First-principles data

When magnesium-doped GaP with a dopant concentration of 1×10¹³ cm⁻³ under an applied strain of +0.45% is calculated with effective-mass theory with HSE06 parameters and dopant level (remark: the next with an even envelope), the splitting to the next level is 25.9 meV. When InP with 1.2×10¹⁵ cm⁻³ Cd at +0.4% strain is calculated with VASP (r2SCAN) (remark: the next with an even envelope), the splitting to the next level is 18.6 meV.